Calculated properties

formula; space group; system; functional; remark; result
BaMgGa; P4/nmm; -; r²SCAN; -; "lattice parameter a 4.773 Å; c-axis lattice parameter 8.043 Å"
Mg2Pd4In3; P-3m1; substitutional Ni on the Pd site (Ni_{Pd}) (14-fold site), 1 out of 16; PBEsol; -; DOS within ~0.4 eV of EF 0.368 states/eV per atom
YScIr; P-62m; (10-10)-oriented surface, 12.2-Å-thick slab; r²SCAN; -; DOS within ~0.2 eV of EF 0.933 states/eV per atom
Lu3ScIn2F14; Imm2; -; PBEsol; -; enthalpy of formation -3.53 eV/atom
HfTi3Ta4Si4; Amm2; -; SG4; -; "DOS within ~0.4 eV of EF 0.563 states/eV per atom; ΔH_mix relative to TiTaSi (I4/mmm) and HfTaSi (I4/mmm) 9.662 meV/atom"
MoVS3Se; -; substitutional I on the S site (I_{S}) (site 2 of 3) in a sheet, doped with 5.56% iodine; r2SCAN+SOC; -; DOS within ~0.4 eV of EF 0.457 states/eV per atom
NiAuSnSb; P3m1; (11-20) surface, 4.1 Å film; PBEsol; -; work function 4.27 eV
Chevrel-phase Mo3S4; -; substitutional Mn on the Mo site (Mn_{Mo}), 1 out of 12; r2SCAN+rVV10; doubtful: it includes the strain energy of another functional's geometry; substitution energy 0.55 eV